Calculated properties

LDA gives monoclinic Sc2InN3 (C2/m) ((001)-plane biaxial strain: -0.8%) a cell parameter a of 10.45 Å, a b-axis length of 3.159 Å, a c of 9.073 Å, a crystal density of 6.059 g cm⁻³, a nearest-neighbor distance averaged over all atoms of 2.197 Å and a minimum distance from N to its nearest neighbors of 2.167 Å.
PBEsol predicts that tetragonal YScN2 (P4/mmm) (ε_[110] = +2%, uniaxial) has a cell parameter a of 3.342 Å, a c of 4.657 Å, a crystal density of 5.169 g cm⁻³, a nearest-neighbor distance averaged over all atoms of 2.329 Å, a minimum distance from Y to its nearest neighbors of 2.329 Å and a longest Y bond length in the first coordination shell of 2.391 Å.